Relaxed structures from a DFT study of V on Si's site at the Si core of the basal 90° Shockley partial in SiC (P63mc)

They can include metastable forms and reference structures, such as a clean host or a free molecule. Learned potentials proposed many of the starting structures, and made any amorphous part.

The defect in the dipole's cell (C448Si447V, net moment 1 μB), relaxed in r2SCAN:
896
Lattice="19.5304 -20.1947 -1.4829 17.7455 20.1947 1.5496 0 0 12.3107" pbc="T T T"
C 7.013 -2.979 -0.085
Si 5.335 -2.253 -0.105
C 19.105 -17.97 -0.037
Si 20.902 -17.345 -0.037
C 20.984 -15.45 -0.013
C 15.689 -15.426 -0.016
Si 17.463 -14.802 -0.01
Si 22.776 -14.825 -0.006
C 17.499 -12.908 0.012
C 22.815 -12.92 0.021
Si 15.736 -12.277 0.014
Si 21.041 -12.285 0.02
Si 26.389 -12.312 0.044
C 10.428 -10.417 0.024
C 15.735 -10.397 0.033
C 21.052 -10.389 0.039
Si 13.962 -9.78 0.033
Si 19.271 -9.76 0.04
Si 24.619 -9.744 0.048
C 8.648 -7.952 0.006
Si 10.42 -7.357 0.038
C 31.821 -5.32 0.026
Si 6.936 -4.853 -0.033
Si 28.184 -4.575 0.029
C 33.749 -2.813 -0.008
C 28.174 -2.602 -0.012
Si 31.984 -2.151 -0.023
C 26.399 -10.394 0.05
C 13.94 -7.901 0.052
C 19.249 -7.863 0.061
C 24.616 -7.826 0.063
C 29.977 -7.827 0.051
Si 15.695 -7.259 0.061
Si 21.021 -7.229 0.066
Si 26.4 -7.172 0.063
C 10.412 -5.508 0.062
C 15.642 -5.376 0.087
C 20.965 -5.338 0.089
C 26.384 -5.247 0.075
Si 12.138 -4.819 0.085
Si 17.389 -4.727 0.092
Si 22.733 -4.687 0.096
C 12.083 -2.934 0.134
C 17.273 -2.835 0.118
C 22.599 -2.794 0.136
Si 15.478 -2.219 0.127
Si 20.779 -2.185 0.126
Si 26.22 -2.062 0.145
C 20.565 -0.301 0.144
Si 18.762 0.324 0.133
Si 10.32 -2.407 0.157
C 15.251 -0.334 0.154
Si 13.424 0.279 0.2
Si 24.038 0.375 0.202
C 25.836 -0.21 0.315
C 9.896 -0.574 0.452
C 8.309 -0.558 1.1
C 29.623 -0.196 1.302
C 4.44 -2.875 1.446
Si 7.891 -2.391 1.441
Si 2.717 -2.213 1.448
C 2.934 -0.317 1.409
Si 4.761 0.294 1.363
Si 31.414 0.384 1.423
C 4.939 2.185 1.427
Si 6.778 2.769 1.437
Si 18.246 -17.333 1.504
C 23.657 -15.47 1.529
C 18.328 -15.441 1.525
Si 14.832 -14.778 1.527
Si 20.11 -14.812 1.53
C 14.856 -12.895 1.549
Si 7.767 -7.351 1.538
C 7.78 -5.495 1.521
C 31.005 -2.76 1.525
Si 34.678 -2.186 1.523
Si 29.213 -2.052 1.493
C 34.885 -0.292 1.486
Si 36.687 0.333 1.497
C 31.587 2.273 1.497
Si 33.361 2.881 1.51
Si 28.166 3.019 1.527
C 6.82 4.678 1.493
C 28.178 4.867 1.542
Si 29.948 5.449 1.539
C 12.208 9.777 1.549
Si 10.431 10.438 1.543
Si 15.777 10.407 1.55
C 15.802 12.309 1.528
C 21.101 12.284 1.533
Si 17.587 12.931 1.526
Si 22.872 12.887 1.534
Si 12.246 12.973 1.527
C 17.648 14.824 1.503
C 22.91 14.764 1.51
Si 14.106 15.484 1.501
Si 19.438 15.452 1.499
C 19.559 17.349 1.467
Si 17.816 17.996 1.467
C 20.151 -12.912 1.554
C 25.488 -12.943 1.576
Si 13.091 -12.273 1.551
Si 18.382 -12.283 1.555
Si 23.712 -12.293 1.566
C 13.087 -10.407 1.568
C 18.388 -10.394 1.575
C 23.725 -10.387 1.582
Si 11.312 -9.808 1.566
Si 16.612 -9.765 1.576
Si 21.942 -9.753 1.583
Si 27.292 -9.745 1.592
C 11.301 -7.946 1.577
C 16.587 -7.876 1.597
C 21.928 -7.848 1.602
C 27.297 -7.815 1.598
Si 13.053 -7.299 1.593
Si 18.35 -7.243 1.603
Si 23.706 -7.206 1.606
Si 29.082 -7.17 1.586
C 13.018 -5.425 1.62
C 18.292 -5.355 1.627
C 23.664 -5.305 1.626
C 29.096 -5.235 1.572
Si 9.542 -4.918 1.602
Si 14.75 -4.753 1.63
Si 20.05 -4.713 1.633
Si 30.929 -4.661 1.559
Si 25.445 -4.64 1.629
C 10.509 2.085 1.648
C 21.245 2.231 1.649
C 26.429 2.393 1.645
Si 12.302 2.769 1.648
Si 17.697 2.838 1.643
Si 22.983 2.879 1.65
C 12.236 4.673 1.604
C 17.612 4.727 1.613
C 22.918 4.762 1.614
Si 8.626 5.288 1.56
Si 14.019 5.332 1.604
Si 19.376 5.366 1.61
Si 24.661 5.433 1.6
C 8.636 7.221 1.554
C 13.991 7.239 1.579
C 19.338 7.259 1.585
C 24.642 7.302 1.58
C 29.953 7.319 1.559
Si 12.204 7.864 1.569
Si 17.558 7.88 1.579
Si 22.868 7.895 1.581
Si 28.179 7.92 1.563
C 17.551 9.771 1.557
C 22.856 9.767 1.563
Si 21.089 10.397 1.556
Si 26.397 10.379 1.566
C 9.557 -3.087 1.667
C 14.649 -2.86 1.663
C 19.924 -2.82 1.661
C 25.348 -2.741 1.678
Si 12.866 -2.26 1.682
Si 18.118 -2.201 1.659
Si 23.479 -2.153 1.672
C 17.913 -0.316 1.673
C 23.213 -0.276 1.726
Si 16.101 0.309 1.685
Si 21.412 0.34 1.686
C 15.934 2.202 1.652
C 12.575 -0.378 1.765
Si 10.704 0.186 1.892
Si 26.621 0.549 1.892
Si 7.493 0.207 2.746
Si 28.834 0.546 2.806
C 5.621 -0.359 2.873
C 19.105 -17.97 3.04
Si 20.902 -17.345 3.04
Si 6.936 -4.853 3.045
C 7.013 -2.979 2.993
Si 5.335 -2.253 2.973
C 32.241 -0.264 2.975
Si 2.076 0.322 2.956
Si 34.039 0.348 3.019
C 7.685 2.106 2.967
C 2.242 2.214 2.979
C 34.207 2.239 3.046
C 29.008 2.393 3.043
Si 4.056 2.827 2.974
Si 30.767 2.942 3.044
Si 5.93 5.334 3.033
C 14.982 14.84 3.043
C 20.292 14.807 3.043
Si 22.072 15.422 3.04
Si 16.784 15.465 3.038
C 16.903 17.363 3.013
C 20.984 -15.45 3.065
C 15.689 -15.426 3.062
Si 17.462 -14.802 3.068
Si 22.776 -14.826 3.072
C 17.499 -12.908 3.09
C 22.815 -12.92 3.099
Si 15.735 -12.277 3.091
Si 21.041 -12.285 3.097
Si 26.389 -12.313 3.122
C 10.428 -10.417 3.102
C 15.735 -10.398 3.111
C 21.052 -10.39 3.117
C 26.399 -10.394 3.128
Si 13.962 -9.78 3.111
Si 19.272 -9.76 3.118
Si 24.619 -9.745 3.126
C 8.648 -7.952 3.083
C 13.94 -7.902 3.13
C 19.249 -7.863 3.138
C 24.616 -7.828 3.141
C 29.975 -7.825 3.126
Si 10.42 -7.357 3.116
Si 15.695 -7.26 3.139
Si 21.021 -7.229 3.144
Si 26.4 -7.175 3.142
C 10.412 -5.508 3.14
C 31.818 -5.318 3.1
Si 28.182 -4.575 3.109
C 33.743 -2.812 3.066
C 28.173 -2.601 3.073
Si 31.974 -2.151 3.05
Si 9.544 2.693 3.139
C 9.527 4.627 3.118
C 14.933 4.71 3.15
C 25.543 4.832 3.14
C 30.812 4.815 3.072
Si 11.319 5.297 3.133
Si 16.707 5.354 3.146
Si 22.028 5.383 3.148
Si 27.299 5.465 3.092
C 11.31 7.221 3.11
C 16.67 7.252 3.121
C 21.995 7.268 3.124
C 27.294 7.325 3.101
Si 9.53 7.866 3.094
Si 14.884 7.873 3.114
Si 20.219 7.884 3.12
Si 25.519 7.912 3.114
C 9.537 9.789 3.082
C 14.883 9.772 3.092
C 20.208 9.768 3.098
C 25.511 9.772 3.107
Si 13.106 10.416 3.085
Si 18.439 10.404 3.092
Si 23.738 10.386 3.099
C 13.13 12.327 3.068
C 18.46 12.299 3.068
C 23.74 12.259 3.079
Si 14.923 12.944 3.064
Si 20.236 12.918 3.067
C 15.642 -5.376 3.164
C 20.966 -5.337 3.166
C 26.385 -5.254 3.155
Si 12.138 -4.819 3.163
Si 17.389 -4.728 3.17
Si 22.736 -4.69 3.174
C 12.082 -2.934 3.211
C 17.271 -2.835 3.195
C 22.616 -2.797 3.207
Si 10.32 -2.407 3.234
Si 15.477 -2.219 3.205
Si 20.787 -2.186 3.2
Si 26.227 -2.071 3.212
C 15.25 -0.334 3.232
C 20.571 -0.303 3.22
Si 18.764 0.324 3.21
C 13.243 2.171 3.2
C 18.602 2.216 3.185
C 23.864 2.262 3.195
Si 15.016 2.818 3.185
Si 20.353 2.852 3.183
Si 25.568 2.971 3.181
C 20.273 4.738 3.153
Si 13.424 0.279 3.277
Si 24.044 0.371 3.278
C 25.84 -0.217 3.386
C 9.896 -0.573 3.53
C 8.309 -0.558 4.178
C 29.624 -0.197 4.379
Si 4.761 0.293 4.44
C 4.44 -2.875 4.524
Si 7.891 -2.391 4.519
Si 2.717 -2.213 4.526
C 2.934 -0.317 4.486
Si 31.415 0.384 4.5
C 4.939 2.185 4.505
Si 6.778 2.769 4.514
C 19.56 17.349 4.544
Si 17.818 17.996 4.544
C 18.011 19.892 4.518
Si 18.246 -17.333 4.582
C 23.657 -15.47 4.607
C 18.329 -15.441 4.603
Si 14.832 -14.779 4.605
Si 20.11 -14.812 4.608
C 14.856 -12.896 4.627
C 20.151 -12.913 4.631
Si 13.09 -12.274 4.629
Si 18.382 -12.283 4.632
Si 23.712 -12.293 4.644
C 13.087 -10.408 4.646
Si 11.312 -9.808 4.644
Si 7.767 -7.351 4.616
C 7.78 -5.495 4.598
C 29.097 -5.237 4.649
Si 30.93 -4.662 4.636
C 31.008 -2.761 4.601
Si 34.679 -2.186 4.597
Si 29.216 -2.054 4.572
C 34.885 -0.292 4.563
Si 36.687 0.333 4.574
C 31.587 2.273 4.575
Si 33.361 2.881 4.587
Si 28.166 3.018 4.605
C 6.82 4.677 4.571
C 28.178 4.866 4.62
Si 8.626 5.288 4.638
Si 29.947 5.449 4.616
C 8.636 7.22 4.632
C 29.953 7.318 4.637
Si 12.204 7.864 4.647
Si 28.179 7.919 4.641
C 12.207 9.778 4.627
C 17.551 9.771 4.634
C 22.857 9.766 4.641
Si 10.43 10.439 4.619
Si 15.777 10.407 4.627
Si 21.089 10.397 4.634
Si 26.397 10.379 4.644
C 15.803 12.308 4.605
C 21.101 12.283 4.611
Si 17.587 12.931 4.603
Si 22.872 12.887 4.612
Si 12.245 12.974 4.603
C 17.649 14.824 4.581
C 22.91 14.764 4.588
Si 14.104 15.484 4.577
Si 19.439 15.452 4.576
C 25.488 -12.944 4.653
C 18.388 -10.394 4.653
C 23.725 -10.388 4.66
Si 16.612 -9.766 4.654
Si 21.942 -9.753 4.66
Si 27.292 -9.746 4.67
C 11.301 -7.946 4.655
C 16.587 -7.876 4.674
C 21.927 -7.849 4.68
C 27.298 -7.819 4.676
Si 13.053 -7.299 4.671
Si 18.35 -7.243 4.681
Si 23.707 -7.207 4.685
Si 29.083 -7.171 4.664
C 13.018 -5.425 4.698
C 18.292 -5.355 4.704
C 23.665 -5.308 4.706
Si 9.542 -4.918 4.68
Si 14.75 -4.753 4.708
Si 20.05 -4.713 4.71
Si 25.447 -4.645 4.706
C 9.557 -3.087 4.744
C 14.648 -2.86 4.741
C 19.927 -2.82 4.734
C 25.353 -2.746 4.74
Si 18.12 -2.201 4.735
Si 23.483 -2.156 4.75
C 17.914 -0.316 4.749
C 10.508 2.085 4.726
C 15.935 2.202 4.729
C 21.245 2.23 4.727
C 26.429 2.389 4.722
Si 12.302 2.769 4.726
Si 17.697 2.838 4.719
Si 22.984 2.878 4.727
C 12.236 4.673 4.682
C 17.612 4.727 4.69
C 22.919 4.762 4.691
Si 14.019 5.332 4.682
Si 19.377 5.366 4.687
Si 24.662 5.43 4.678
C 13.991 7.239 4.656
C 19.338 7.258 4.662
C 24.642 7.3 4.658
Si 17.558 7.88 4.657
Si 22.868 7.895 4.658
Si 12.865 -2.26 4.76
C 12.575 -0.378 4.843
C 23.215 -0.278 4.802
Si 16.102 0.309 4.761
Si 21.413 0.339 4.762
Si 10.703 0.186 4.97
Si 26.622 0.545 4.967
Si 7.493 0.207 5.824
Si 28.835 0.542 5.884
C 5.621 -0.359 5.951
Si 2.076 0.322 6.034
C 7.685 2.106 6.044
C 19.105 -17.97 6.118
Si 20.902 -17.345 6.118
C 20.984 -15.45 6.143
C 15.689 -15.426 6.14
Si 17.462 -14.802 6.145
Si 22.776 -14.826 6.15
Si 6.936 -4.852 6.122
C 7.012 -2.979 6.071
C 33.752 -2.813 6.139
Si 5.335 -2.253 6.05
Si 31.988 -2.153 6.122
C 32.243 -0.264 6.052
Si 34.04 0.349 6.097
C 2.242 2.214 6.057
C 34.207 2.239 6.124
C 29.007 2.389 6.122
Si 4.056 2.827 6.052
Si 30.766 2.94 6.122
C 30.811 4.814 6.15
Si 5.93 5.334 6.111
C 13.13 12.327 6.143
C 18.459 12.299 6.146
Si 14.923 12.943 6.14
Si 20.236 12.918 6.145
C 14.982 14.839 6.118
C 20.292 14.807 6.121
Si 22.072 15.422 6.118
Si 16.784 15.465 6.115
C 16.904 17.363 6.087
C 17.499 -12.908 6.167
C 22.815 -12.92 6.177
Si 15.735 -12.278 6.169
Si 21.041 -12.286 6.175
Si 26.389 -12.313 6.2
C 10.428 -10.418 6.18
C 15.735 -10.398 6.188
C 21.051 -10.391 6.194
C 26.4 -10.395 6.206
Si 13.962 -9.78 6.189
Si 19.271 -9.76 6.196
Si 24.619 -9.746 6.203
C 8.648 -7.952 6.161
C 13.94 -7.902 6.207
C 19.249 -7.863 6.216
C 24.616 -7.83 6.219
C 29.977 -7.829 6.201
Si 10.42 -7.357 6.193
Si 15.695 -7.259 6.216
Si 21.021 -7.23 6.222
Si 26.401 -7.178 6.219
C 10.412 -5.508 6.217
C 15.642 -5.376 6.242
C 20.965 -5.338 6.244
C 26.387 -5.259 6.231
C 31.822 -5.321 6.174
Si 12.138 -4.819 6.241
Si 17.389 -4.728 6.247
Si 28.186 -4.578 6.188
C 28.182 -2.605 6.152
Si 9.544 2.693 6.216
C 9.527 4.627 6.196
C 14.934 4.71 6.227
C 20.273 4.739 6.23
C 25.544 4.828 6.218
Si 11.319 5.297 6.211
Si 16.708 5.354 6.224
Si 22.027 5.384 6.224
Si 27.299 5.463 6.171
C 11.31 7.22 6.188
C 16.67 7.252 6.199
C 21.994 7.269 6.2
C 27.294 7.323 6.179
Si 9.53 7.866 6.171
Si 14.884 7.872 6.192
Si 20.219 7.884 6.197
Si 25.519 7.911 6.192
C 9.537 9.788 6.159
C 14.883 9.772 6.17
C 20.208 9.768 6.176
C 25.511 9.772 6.184
Si 13.106 10.415 6.162
Si 18.439 10.404 6.169
Si 23.738 10.386 6.177
C 23.74 12.259 6.157
Si 22.734 -4.691 6.252
C 12.082 -2.934 6.289
C 17.273 -2.835 6.272
C 22.609 -2.797 6.281
Si 10.32 -2.407 6.312
Si 15.478 -2.219 6.282
Si 20.784 -2.186 6.275
Si 26.227 -2.073 6.281
C 15.251 -0.334 6.309
C 20.568 -0.302 6.295
Si 18.763 0.324 6.286
C 13.243 2.171 6.277
C 18.601 2.216 6.262
C 23.862 2.261 6.273
Si 15.016 2.818 6.262
Si 20.352 2.853 6.259
Si 25.567 2.965 6.26
Si 13.424 0.279 6.355
Si 24.04 0.371 6.356
C 25.836 -0.221 6.462
C 9.896 -0.573 6.608
C 8.309 -0.558 7.255
C 29.624 -0.199 7.458
Si 4.761 0.293 7.518
C 4.44 -2.875 7.601
Si 7.89 -2.391 7.597
Si 2.717 -2.213 7.603
Si 29.257 -2.066 7.642
C 2.934 -0.317 7.564
C 34.885 -0.292 7.64
Si 31.415 0.384 7.578
C 4.939 2.185 7.583
Si 6.778 2.769 7.592
C 6.82 4.678 7.648
C 19.559 17.349 7.622
Si 17.817 17.996 7.622
C 18.01 19.892 7.595
Si 18.246 -17.333 7.659
C 23.657 -15.47 7.685
C 18.329 -15.441 7.681
Si 14.832 -14.779 7.682
Si 20.11 -14.812 7.685
C 14.856 -12.896 7.704
C 20.151 -12.913 7.709
C 25.488 -12.944 7.731
Si 13.09 -12.274 7.706
Si 18.382 -12.283 7.71
Si 23.712 -12.293 7.722
C 13.087 -10.408 7.723
C 18.388 -10.394 7.73
C 23.725 -10.387 7.738
Si 11.312 -9.808 7.721
Si 16.612 -9.766 7.731
Si 21.941 -9.755 7.738
Si 27.292 -9.745 7.749
C 11.301 -7.946 7.732
Si 7.767 -7.351 7.693
Si 13.053 -7.299 7.748
Si 29.087 -7.175 7.739
C 7.78 -5.495 7.676
C 29.108 -5.248 7.719
Si 30.939 -4.664 7.709
C 31.038 -2.765 7.665
Si 34.679 -2.186 7.675
Si 36.687 0.333 7.652
C 31.587 2.273 7.652
Si 33.361 2.88 7.665
Si 28.163 3.011 7.684
C 28.176 4.861 7.698
Si 8.626 5.288 7.716
Si 29.946 5.446 7.694
C 8.636 7.22 7.709
C 13.992 7.239 7.734
C 19.338 7.259 7.74
C 24.642 7.3 7.734
C 29.952 7.316 7.714
Si 12.204 7.864 7.724
Si 17.558 7.88 7.734
Si 22.868 7.895 7.736
Si 28.179 7.919 7.719
C 12.208 9.777 7.704
C 17.551 9.771 7.712
C 22.856 9.766 7.718
Si 10.431 10.437 7.696
Si 15.777 10.407 7.705
Si 21.089 10.397 7.711
Si 26.397 10.379 7.722
C 15.802 12.309 7.683
C 21.101 12.283 7.688
Si 17.587 12.931 7.681
Si 22.872 12.887 7.69
Si 12.246 12.972 7.679
C 17.648 14.824 7.658
C 22.91 14.764 7.665
Si 14.107 15.484 7.653
Si 19.438 15.452 7.654
C 16.587 -7.876 7.752
C 21.926 -7.852 7.757
C 27.299 -7.815 7.755
Si 18.35 -7.243 7.758
Si 23.704 -7.211 7.762
C 13.018 -5.425 7.776
C 18.292 -5.355 7.782
C 23.658 -5.317 7.784
Si 9.542 -4.918 7.757
Si 14.75 -4.753 7.785
Si 20.05 -4.713 7.787
Si 25.436 -4.652 7.774
C 9.557 -3.087 7.822
C 14.649 -2.86 7.818
C 19.926 -2.82 7.812
C 25.312 -2.774 7.77
Si 12.866 -2.26 7.838
Si 18.119 -2.201 7.812
Si 23.474 -2.15 7.825
C 17.914 -0.315 7.827
Si 16.102 0.309 7.839
Si 21.408 0.341 7.838
C 10.509 2.085 7.804
C 15.935 2.202 7.807
C 21.242 2.232 7.803
C 26.426 2.377 7.804
Si 12.302 2.769 7.803
Si 17.697 2.838 7.797
Si 22.978 2.883 7.803
C 12.236 4.673 7.76
C 17.612 4.727 7.768
C 22.917 4.765 7.767
Si 14.019 5.332 7.759
Si 19.377 5.366 7.764
Si 24.661 5.431 7.754
C 12.575 -0.378 7.92
C 23.206 -0.274 7.878
Si 10.704 0.186 8.048
Si 26.607 0.52 8.059
Si 7.493 0.207 8.902
C 5.621 -0.359 9.028
Si 28.831 0.534 8.965
C 7.012 -2.979 9.148
Si 5.335 -2.253 9.128
C 32.243 -0.265 9.13
Si 2.076 0.322 9.111
C 7.685 2.106 9.122
C 2.242 2.214 9.135
Si 4.056 2.827 9.13
C 19.105 -17.97 9.196
Si 20.902 -17.345 9.196
C 20.984 -15.45 9.22
C 15.689 -15.426 9.217
Si 17.462 -14.802 9.223
Si 22.776 -14.826 9.228
C 17.499 -12.908 9.245
Si 15.735 -12.277 9.246
C 8.648 -7.952 9.238
Si 6.936 -4.852 9.2
C 33.75 -2.813 9.222
C 28.313 -2.653 9.204
Si 31.985 -2.154 9.204
Si 34.04 0.348 9.174
C 34.207 2.238 9.201
C 29.006 2.385 9.2
Si 30.766 2.938 9.2
C 30.81 4.812 9.227
Si 5.93 5.334 9.188
Si 27.298 5.463 9.248
Si 9.53 7.866 9.249
C 9.538 9.789 9.237
C 14.883 9.772 9.247
Si 13.106 10.416 9.24
Si 18.439 10.404 9.247
C 13.13 12.327 9.222
C 18.459 12.299 9.224
C 23.74 12.259 9.234
Si 14.923 12.944 9.218
Si 20.236 12.919 9.222
C 14.981 14.84 9.197
C 20.292 14.807 9.198
Si 22.072 15.422 9.195
Si 16.783 15.465 9.193
C 16.903 17.363 9.166
C 22.815 -12.92 9.254
Si 21.041 -12.286 9.253
Si 26.389 -12.313 9.278
C 10.428 -10.417 9.257
C 15.735 -10.398 9.266
C 21.051 -10.39 9.273
C 26.4 -10.394 9.284
Si 13.962 -9.78 9.266
Si 19.271 -9.76 9.274
Si 24.621 -9.744 9.281
C 13.94 -7.902 9.285
C 19.249 -7.863 9.294
C 24.619 -7.825 9.297
C 29.977 -7.827 9.282
Si 10.42 -7.357 9.271
Si 15.695 -7.259 9.294
Si 21.02 -7.23 9.299
Si 26.404 -7.169 9.298
C 10.412 -5.508 9.295
C 15.642 -5.376 9.319
C 20.964 -5.338 9.322
C 31.821 -5.319 9.256
C 26.394 -5.234 9.309
Si 12.138 -4.819 9.318
Si 17.389 -4.727 9.325
Si 22.732 -4.69 9.327
Si 28.22 -4.58 9.26
C 17.273 -2.835 9.35
C 18.6 2.216 9.34
Si 9.544 2.693 9.294
Si 15.016 2.818 9.34
Si 20.351 2.854 9.338
Si 25.563 2.967 9.338
C 9.527 4.627 9.273
C 14.934 4.71 9.305
C 20.272 4.739 9.308
C 25.542 4.83 9.294
Si 11.319 5.297 9.288
Si 16.708 5.354 9.301
Si 22.027 5.384 9.303
C 11.31 7.221 9.265
C 16.671 7.252 9.276
C 21.994 7.269 9.279
C 27.294 7.324 9.256
Si 14.884 7.873 9.27
Si 20.218 7.884 9.275
Si 25.519 7.912 9.269
C 20.207 9.768 9.254
C 25.511 9.772 9.262
Si 23.738 10.386 9.254
C 12.083 -2.934 9.367
C 22.608 -2.797 9.359
Si 10.32 -2.407 9.39
Si 15.478 -2.219 9.359
Si 20.782 -2.185 9.353
V 26.29 -2.107 9.374
C 15.251 -0.334 9.387
C 20.568 -0.301 9.374
Si 13.424 0.279 9.432
Si 18.762 0.324 9.364
Si 24.014 0.389 9.435
C 13.243 2.171 9.355
C 23.851 2.274 9.35
C 25.785 -0.188 9.572
C 9.896 -0.574 9.685
C 8.309 -0.558 10.333
C 29.628 -0.201 10.536
C 2.934 -0.317 10.642
Si 4.761 0.293 10.595
Si 18.246 -17.333 10.737
C 4.44 -2.875 10.679
Si 7.891 -2.391 10.674
Si 2.717 -2.213 10.681
Si 29.247 -2.063 10.721
C 34.884 -0.292 10.719
Si 36.687 0.333 10.73
Si 31.417 0.383 10.656
C 4.939 2.185 10.66
C 31.587 2.272 10.73
Si 6.778 2.769 10.67
Si 33.361 2.88 10.743
C 6.82 4.678 10.726
C 17.648 14.824 10.736
C 22.91 14.764 10.743
Si 14.107 15.484 10.732
Si 19.438 15.452 10.732
C 19.559 17.349 10.7
Si 17.816 17.996 10.7
C 18.01 19.892 10.673
C 23.657 -15.47 10.763
C 18.329 -15.441 10.758
Si 14.832 -14.778 10.76
Si 20.11 -14.812 10.763
C 14.856 -12.896 10.782
C 20.151 -12.912 10.787
C 25.488 -12.943 10.809
Si 13.091 -12.273 10.784
Si 18.382 -12.283 10.788
Si 23.712 -12.293 10.799
C 13.087 -10.407 10.801
C 18.388 -10.394 10.808
C 23.726 -10.386 10.815
Si 11.312 -9.808 10.799
Si 16.612 -9.765 10.809
Si 21.942 -9.753 10.816
Si 27.292 -9.744 10.826
C 11.301 -7.946 10.81
C 16.587 -7.876 10.83
C 21.928 -7.848 10.835
C 27.299 -7.814 10.833
Si 7.767 -7.351 10.771
Si 13.053 -7.299 10.826
Si 18.35 -7.243 10.836
Si 23.707 -7.205 10.839
Si 29.086 -7.173 10.822
C 7.78 -5.495 10.754
C 29.105 -5.245 10.81
Si 9.542 -4.918 10.835
Si 30.937 -4.663 10.795
C 31.031 -2.763 10.767
Si 34.678 -2.186 10.756
Si 28.166 3.019 10.76
C 12.236 4.673 10.837
C 17.612 4.727 10.846
C 22.916 4.766 10.848
C 28.178 4.867 10.775
Si 8.626 5.288 10.793
Si 14.019 5.332 10.837
Si 19.377 5.366 10.842
Si 24.661 5.432 10.832
Si 29.947 5.449 10.772
C 8.636 7.221 10.787
C 13.991 7.239 10.812
C 19.338 7.259 10.818
C 24.642 7.301 10.812
C 29.953 7.318 10.792
Si 12.204 7.864 10.802
Si 17.558 7.88 10.812
Si 22.868 7.895 10.814
Si 28.179 7.92 10.796
C 12.208 9.777 10.782
C 17.551 9.771 10.79
C 22.856 9.767 10.796
Si 10.431 10.438 10.775
Si 15.777 10.407 10.783
Si 21.089 10.397 10.789
Si 26.397 10.379 10.799
C 15.802 12.309 10.761
C 21.101 12.284 10.766
Si 17.586 12.932 10.759
Si 22.872 12.887 10.768
Si 12.246 12.973 10.758
C 13.018 -5.425 10.853
C 18.292 -5.355 10.86
C 23.663 -5.303 10.858
Si 14.75 -4.753 10.863
Si 20.05 -4.712 10.866
Si 25.441 -4.633 10.862
C 9.557 -3.087 10.9
C 14.649 -2.86 10.896
C 19.927 -2.819 10.891
Si 12.866 -2.26 10.915
Si 18.119 -2.201 10.891
Si 23.455 -2.147 10.91
C 17.914 -0.315 10.905
Si 16.102 0.309 10.917
Si 21.404 0.343 10.921
C 10.509 2.085 10.881
C 15.934 2.202 10.885
C 21.241 2.233 10.883
C 26.429 2.398 10.881
Si 12.302 2.769 10.881
Si 17.697 2.838 10.875
Si 22.977 2.884 10.884
C 25.288 -2.734 10.958
C 12.575 -0.377 10.998
C 23.199 -0.272 10.963
Si 10.704 0.186 11.125
Si 26.616 0.552 11.131
Si 7.493 0.207 11.979
Si 28.836 0.543 12.037
C 5.621 -0.359 12.106
C 32.243 -0.264 12.21
Si 2.076 0.322 12.189
C 7.685 2.106 12.2
C 2.242 2.214 12.212
Si 4.056 2.827 12.207
C 16.903 17.363 12.245
Si 34.04 0.349 12.253
C 34.207 2.239 12.279
C 29.008 2.391 12.276
Si 30.767 2.94 12.277
C 30.811 4.814 12.305
Si 5.93 5.334 12.266
Si 27.299 5.465 12.325
C 11.31 7.221 12.343
C 27.294 7.326 12.334
Si 9.53 7.867 12.327
Si 14.884 7.873 12.348
Si 25.519 7.912 12.347
C 9.537 9.79 12.315
C 14.883 9.772 12.325
C 20.207 9.768 12.331
C 25.511 9.773 12.34
Si 13.106 10.416 12.318
Si 18.438 10.404 12.325
Si 23.738 10.386 12.332
C 13.13 12.328 12.3
C 18.459 12.299 12.301
C 23.74 12.259 12.312
Si 14.923 12.944 12.297
Si 20.236 12.919 12.3
C 14.981 14.84 12.276
C 20.292 14.807 12.276
Si 22.072 15.422 12.273
Si 16.783 15.465 12.271
C 13.243 2.171 12.433
C 18.6 2.217 12.419
C 23.862 2.264 12.427
Si 9.544 2.693 12.372
Si 15.016 2.818 12.418
Si 20.351 2.854 12.417
Si 25.566 2.974 12.416
C 9.527 4.627 12.351
C 14.934 4.71 12.383
C 20.272 4.739 12.387
C 25.543 4.835 12.373
Si 11.319 5.297 12.366
Si 16.708 5.354 12.379
Si 22.027 5.385 12.382
C 16.67 7.252 12.354
C 21.994 7.27 12.357
Si 20.218 7.885 12.353
C 18.01 19.892 13.751
